PET-MAD-S 1.6+D3(BJ) (machine-learned potential) gives cubic Ba$_{2}$BiTaO$_{6}$ (-0.75% uniaxial strain along [001]) an energy relative to the unstrained cell of 0.745 meV/atom and a uniaxial stress, positive in tension of -2.032 GPa. MACE-MPA-0+D3(BJ) (machine-learned potential) gives ordered Hf$_{0.25}$Ti$_{0.75}$O$_{2}$ [C222, no. 21] (+3% biaxial strain in the (010) plane) an energy relative to the unstrained cell of 18.40 meV/atom and a mean in-plane stress, positive in tension of 8.019 GPa. PET-OMAD-S (machine-learned potential) gives Pt1 Ru3 [Imm2, no. 44] (+1.5% biaxial strain in the (001) plane) an energy relative to the unstrained cell of 11.21 meV/atom and a mean in-plane stress, positive in tension of 8.562 GPa. PET-MAD-S 1.6 (machine-learned potential) gives B3 Ru2 [P6$_{3}$/mmc, no. 194] (+2% biaxial strain in the (10-10) plane, other dimensions held) an energy relative to the unstrained cell of 17.10 meV/atom and a mean in-plane stress, positive in tension of 14.07 GPa.